compound	space group	system	method	remark	result
CoCuSn2	P-3m1	-	r²SCAN	-	unit cell dimension a 4.001 Å; c 5.079 Å; D_calc 8.489 g/cm³; average nearest-neighbor distance 2.560 Å; shortest interatomic distance d_min 2.539 Å
Rb2BaCd2S4	C2/m	-	TPSSh	-	calculated VBM–CBM gap 2.60 eV
CsRb4F5	C2/m	-	PBEsol	-	θD from elastic constants 211.6 K
Nb5Si2P	Fmmm	substitutional As on the P site, 1/4 substitution	HSE06	-	density of states within about 0.4 eV of the Fermi energy 0.416 states/eV per atom
Cu5Zn6	Immm	-	HSE06	-	density of states within about 0.4 eV of the Fermi energy 0.240 states/eV per atom
Cu4Zn2Si2Te7Se	P1	-	HSE06	-	energy of mixing ΔE_mix (reference states: Cu2ZnSiTe4 and Cu2ZnSiSe4, both in space group P1) 9.384 meV/atom
NiAs-type TiSe	-	substitutional Ni on the Ti site, 1/18 substitution	HSE06	-	ΔE_sub 1.98 eV
Ba2AuCu(110) surface	Amm2	9.7 Å thick film	BLYP	-	calculated VBM–CBM gap 0.00 eV
Mg7Sn(100) surface	I4/mmm	8.9 Å thick film	optB88-vdW	doubtful	density of states within about 0.2 eV of the Fermi energy 0.412 states/eV per atom
Ti3IrCo2(10-10) surface	P-3m1	11.0 Å thick film	SevenNet-0 (machine-learned potential)	-	surface energy γ 1.62 J/m^2
NbRhAs2	Pnma	-	HSE06	doubtful: it includes the strain energy of another functional's geometry	E_form -0.78 eV/atom
Mg6LaSc	P4/mmm	neutral Sc on the La site, 32 atoms/cell	mBEEF	-	density of states within about 0.4 eV of the Fermi energy 0.519 states/eV per atom